First-principles data

According to transition-state theory on r2SCAN+rVV10, the reaction [C2H5S]* + HfCl4 → Cl* + [C2H5S]HfCl3 at a full inhibitor layer of ethanethiol (bound by EtSH → C2H5S* + ½ H2; 6.1 per nm²) on bare W(110) (1.48 nm² cell, gas at 10 Pa) (remark: not checked against measurements; from a constrained structure, not a true saddle; the separated products may be too high; the top may be a constrained point on the way into the layer; with estimated vibrations) has a log10 of net reaction events per site per second at 150 °C, disregarding competing reactions of -18.6, a log10 of net reaction events per site per second at 250 °C, disregarding competing reactions of -15.3 and a log10 of net reaction events per site per second at 350 °C, disregarding competing reactions of -13.0.

At the transition-state theory on HSE06-D3(BJ)//r2SCAN+rVV10 level, the reaction Ru(dmbd)(CO)3 → Ru(dmbd)(CO)2* + CO (Ru(dmbd)(CO)3 = tricarbonyl(2,3-dimethylbutadiene)ruthenium) on Si(100)-(2×1), with one Cl on each dimer atom (1.18 nm² cell, gas at 10 Pa) (remark: r2SCAN+rVV10 missed its lab check on sticking probabilities; the saddle may be that of another motion) shows a log10 of net reaction events per site per second at 150 °C, disregarding competing reactions of -15.3, a log10 of net reaction events per site per second at 250 °C, disregarding competing reactions of -12.4, a log10 of net reaction events per site per second at 350 °C, disregarding competing reactions of -10.3 and a log10 of net reaction events per site per second at 450 °C, disregarding competing reactions of -8.8.

At the transition-state theory on rev-vdW-DF2//r2SCAN+rVV10 level, the reaction O-H* + Ru(tmm)(CO)3 → O-Ru(CO)3(tmm·H)* (Ru(tmm)(CO)3 = tricarbonyl(trimethylenemethane)ruthenium) at a full inhibitor layer of trimethoxy(phenyl)silane (bound by SiPh(OMe)3 + H* → SiC8H11O2* + CH4O; 2.1 per nm²) on amorphous SiO2 with 4.1 OH per 100 Å² of surface (1.45 nm² cell, gas at 10 Pa) (remark: not checked against measurements; one patch of a glass that a learned potential made; the product can fall back, so it assumes a further step that takes 1 s; the slab has a lower form; with estimated vibrations) shows a log10 of net reaction events per site per second at 150 °C, disregarding competing reactions of -19.0, a log10 of net reaction events per site per second at 250 °C, disregarding competing reactions of -18.1 and a log10 of net reaction events per site per second at 350 °C, disregarding competing reactions of -17.5.

According to transition-state theory on rev-vdW-DF2//r2SCAN+rVV10, the reaction Hf(NEtMe)4 → C12H31HfN4* + H* (by C-H scission; Hf(NEtMe)4 = tetrakis(ethylmethylamido)hafnium) on pristine Ru(0001) (1.01 nm² cell, gas at 10 Pa) (remark: this method missed its lab check on sticking probabilities; crowded by its periodic images) has a log10 of net reaction events per site per second at 150 °C, disregarding competing reactions of 4.1, a log10 of net reaction events per site per second at 250 °C, disregarding competing reactions of 4.1, a log10 of net reaction events per site per second at 350 °C, disregarding competing reactions of 4.0 and a log10 of net reaction events per site per second at 450 °C, disregarding competing reactions of 4.0.

At the transition-state theory on rev-vdW-DF2//r2SCAN+rVV10 level, the reaction BuCHCH2 → C6H11* + H* (by C-H scission; BuCHCH2 = 1-hexene) on pristine Cu(111) (0.88 nm² cell, gas at 10 Pa) (remark: this method missed its lab check on sticking probabilities; assumes that the H is carried off) shows a log10 of net reaction events per site per second at 150 °C, disregarding competing reactions of -3.0, a log10 of net reaction events per site per second at 250 °C, disregarding competing reactions of -2.5, a log10 of net reaction events per site per second at 350 °C, disregarding competing reactions of -2.2 and a log10 of net reaction events per site per second at 450 °C, disregarding competing reactions of -1.9.

At the transition-state theory on rev-vdW-DF2//r2SCAN+rVV10 level, the reaction O-H* + HfI4 → O-HfI3* + HI at a full inhibitor layer of ethanol (bound by EtOH + OH* → C2H5O* + H2O; 5.9 per nm²) on amorphous HfO2 with 6.7 OH per 100 Å² of surface (1.19 nm² cell, gas at 10 Pa) (remark: not checked against measurements; a lower path may exist; an unconfirmed saddle; one patch of a glass that a learned potential made; the separated products may be too high; with estimated vibrations) shows a log10 of net reaction events per site per second at 150 °C, disregarding competing reactions of -7.8, a log10 of net reaction events per site per second at 250 °C, disregarding competing reactions of -6.7 and a log10 of net reaction events per site per second at 350 °C, disregarding competing reactions of -6.0.

According to transition-state theory on HSE06-D3(BJ)//r2SCAN+rVV10, the reaction O-H* + MoCl5 → O-MoCl4* + HCl at a full inhibitor layer of acetylacetone (enol) (bound by Hacac + OH* → C5H7O2* + H2O; 2.0 per nm²), less one molecule per cell, on amorphous TiO2 with 4.1 OH per 100 Å² of surface (1.46 nm² cell, gas at 10 Pa) (remark: not checked against measurements; one patch of a glass that a learned potential made; with estimated vibrations) has a log10 of net reaction events per site per second at 250 °C, disregarding competing reactions of 4.1, a log10 of net reaction events per site per second at 400 °C, disregarding competing reactions of 4.1 and a log10 of net reaction events per site per second at 550 °C, disregarding competing reactions of 4.0.

At the transition-state theory on rev-vdW-DF2//r2SCAN+rVV10 level, the reaction Mo(PhEt)2 → Mo(PhEt)* + PhEt (Mo(PhEt)2 = bis(ethylbenzene)molybdenum) at a full inhibitor layer of acetylacetone (enol) (bound by Hacac + NH2* → C5H7O2* + NH3; 3.4 per nm²) on amorphous Si3N4 surface with 4.3 NH2 nm⁻² and 4.3 NH nm⁻² (1.16 nm² cell, gas at 10 Pa) (remark: not checked against measurements; from a constrained structure, not a true saddle; its edge-sharing tetrahedra may be unusually reactive; its electronic state is in doubt; one patch of a glass that a learned potential made; the final products' energy is unknown; the slab has a lower form; with estimated vibrations) shows a log10 of net reaction events per site per second at 150 °C, disregarding competing reactions of -91.8, a log10 of net reaction events per site per second at 250 °C, disregarding competing reactions of -74.9 and a log10 of net reaction events per site per second at 350 °C, disregarding competing reactions of -63.5.

At the transition-state theory on r2SCAN+rVV10 level, the reaction AlMe3 → AlMe2* + Me* (AlMe3 = trimethylaluminium) on pristine TiN(100) (1.16 nm² cell, gas at 10 Pa) (remark: this method missed its lab check on sticking probabilities; the product can fall back, so it assumes a further step that takes 1 s; with estimated vibrations) shows a log10 of net reaction events per site per second at 150 °C, disregarding competing reactions of -13.2, a log10 of net reaction events per site per second at 250 °C, disregarding competing reactions of -10.8, a log10 of net reaction events per site per second at 350 °C, disregarding competing reactions of -9.1 and a log10 of net reaction events per site per second at 450 °C, disregarding competing reactions of -8.6.

According to transition-state theory on optB88-vdW//r2SCAN+rVV10, the reaction Ru(dmbd)(CO)3 → RuC9H10O3* (in which its C bonds to the surface's O; Ru(dmbd)(CO)3 = tricarbonyl(2,3-dimethylbutadiene)ruthenium) on hydroxylated m-ZrO2(-111) surface (4.5 bridging OH/nm²) (1.33 nm² cell, gas at 10 Pa) (remark: r2SCAN+rVV10 missed its lab check on sticking probabilities; the product can fall back, so it assumes a further step that takes 1 s; with estimated vibrations) has a log10 of net reaction events per site per second at 150 °C, disregarding competing reactions of -9.4, a log10 of net reaction events per site per second at 250 °C, disregarding competing reactions of -10.7, a log10 of net reaction events per site per second at 350 °C, disregarding competing reactions of -11.6 and a log10 of net reaction events per site per second at 450 °C, disregarding competing reactions of -12.3.

At the transition-state theory on optB88-vdW//r2SCAN+rVV10 level, the reaction Mo(NtBu)2(NMe2)2 → Mo(NtBu)(NMe2)2* + NtBu* (Mo(NtBu)2(NMe2)2 = bis(tert-butylimido)bis(dimethylamido)molybdenum) at a full inhibitor layer of acetylacetone (enol) (bound by Hacac → C5H7O2* + ½ H2; 3.3 per nm²), less one molecule per cell, on pristine Mo(110) (1.54 nm² cell, gas at 10 Pa) (remark: not checked against measurements; from a constrained structure, not a true saddle; its electronic state is in doubt; the final products' energy is unknown; with estimated vibrations) shows a log10 of net reaction events per site per second at 150 °C, disregarding competing reactions of -50.3, a log10 of net reaction events per site per second at 250 °C, disregarding competing reactions of -41.9 and a log10 of net reaction events per site per second at 350 °C, disregarding competing reactions of -36.2.

According to transition-state theory on optB88-vdW//r2SCAN+rVV10, the reaction [C5H13O2Si]* + Ru(tmm)(CO)3 → [C5H13O2Si]Ru(tmm)(CO)2* + CO (Ru(tmm)(CO)3 = tricarbonyl(trimethylenemethane)ruthenium) at a full inhibitor layer of trimethoxy(propyl)silane (bound by Si(nPr)(OMe)3 + H* → SiC5H13O2* + CH4O; 2.0 per nm²), less one molecule per cell, on W native oxide, modeled as a-WO3 with 4.1 OH/nm² (1.46 nm² cell, gas at 10 Pa) (remark: not checked against measurements; an unconfirmed saddle; one patch of a glass that a learned potential made; with estimated vibrations) has a log10 of net reaction events per site per second at 150 °C, disregarding competing reactions of -12.6, a log10 of net reaction events per site per second at 250 °C, disregarding competing reactions of -10.4 and a log10 of net reaction events per site per second at 350 °C, disregarding competing reactions of -8.9.